crystal	space group	system	functional	result
rhombohedral ZnAlAsSe	R3m, rhombohedral	temperature: 300	Boltzmann equation in r2SCAN+rVV10	mean lattice thermal conductivity in r2SCAN with dispersion forces at 300 K 19.3 W/(m K); lattice thermal conductivity in its worst direction at 300 K by the Boltzmann equation in r2SCAN 16.93 W/(m K); ratio of the best direction's lattice thermal conductivity to the worst's at 300 K by the Boltzmann equation in r2SCAN 1.21; mean width of the phonons, as a share of their frequency, at 300 K by the Boltzmann equation in r2SCAN 0.63 %; share of the lattice thermal conductivity that is tunnelling between modes at 300 K by the Boltzmann equation in r2SCAN 0.43 %
trigonal Zr2CH2	P-3m1, trigonal	spin-orbit: if heavy	r²SCAN	phonon-limited resistivity at 300 K along the best direction in r2SCAN, with any correction for spin-orbit coupling 7.93 μΩ cm; ratio of the highest to the lowest resistivity by direction in r2SCAN, with any correction for spin-orbit coupling 1.04; phonon-limited resistivity at 77 K by Ziman's formula 0.61 μΩ cm; rise of the phonon-limited resistivity with temperature at 300 K in r2SCAN, with any correction for spin-orbit coupling 0.478 % per K; Drude lifetime of the electrons at 300 K in r2SCAN, with any correction for spin-orbit coupling 32.4 fs; plasma energy in r2SCAN, with any correction for spin-orbit coupling 4.34 eV